First-principles data

clean (100)-oriented TiN surface, reaction MoO2Cl2 → MoO2Cl2* (between the inhibitors) at a full inhibitor layer of butanoic acid (bound by nPrCOOH → C4H7O2* + ½ H2; 5.6 per nm²), less one molecule per cell,, 1.78 nm² supercell, gas pressure 10 Pa / transition-state theory on r²SCAN+rVV10 (remark: not checked against measurements; from a constrained structure, not a true saddle; the adsorbed precursor is ionized, so this holds only at about one per cell; the top may be a constrained point on the way into the layer; with estimated vibrations) / Arrhenius activation energy of the reaction from the adsorbed state (400 °C): 0.14 eV / log10 of the prefactor of the reaction from the adsorbed state in s⁻¹ (400 °C): 12.2 / log10 of the rate constant of the reaction from the adsorbed state in s⁻¹ (400 °C): 11.1 / log10 of the forward rate per site in s⁻¹, ignoring the reverse reaction (400 °C): 3.5
a-HfO2 slab with 6.7 surface OH per nm², reaction O-H* + Hf(NMe2)4 → O-Hf(NMe2)3* + HNMe2 (Hf(NMe2)4 = tetrakis(dimethylamido)hafnium) at a full inhibitor layer of butanoic acid (bound by nPrCOOH + OH* → C4H7O2* + H2O; 5.0 per nm²), less one molecule per cell,, 1.19 nm² supercell, gas pressure 10 Pa / transition-state theory on rev-vdW-DF2//r²SCAN+rVV10 (remark: not checked against measurements; a surface atom is drawn up, over an unknown barrier; an unconfirmed saddle; one patch of a glass that a learned potential made; the top may be a constrained point on the way into the layer; with estimated vibrations) / Arrhenius activation energy of the reaction from the adsorbed state (250 °C): 1.31 eV / log10 of the rate constant of the reaction from the adsorbed state in s⁻¹ (250 °C): -3.4 / log10 of the reverse rate constant in s⁻¹ (250 °C): 6.2 / log10 of the reaction probability per collision (250 °C): -16.7
clean W(110), tris(cyclopentadienyl)lanthanum adsorbed on a full inhibitor layer of butanethiol (bound by BuSH → C4H9S* + ½ H2; 6.1 per nm²), less one molecule per cell,, cell footprint 1.48 nm² / rev-vdW-DF2//r²SCAN+rVV10 (remark: not checked against measurements; the reference layer relaxed to a lower form) / molecular adsorption energy (negative if bound): -0.70 eV
a-SiO2 slab with 4.1 surface OH per nm², reaction O-H* + MoO2Cl2 → O-MoO2Cl* + HCl at a full inhibitor layer of (dimethylamino)dimethyl(3,3,3-trifluoropropyl)silane (bound by SiMe2(C2H4CF3)(NMe2) + H* → SiC5H10F3* + C2H7N; 2.1 per nm²), cell footprint 1.45 nm² / ωB97M-V//r²SCAN+rVV10 (remark: not checked against measurements; one patch of a glass that a learned potential made; the slab has a lower form) / reaction energy (from the separated reactants to the adsorbed products): 0.09 eV / reaction energy (from the separated reactants to the separated products): 0.41 eV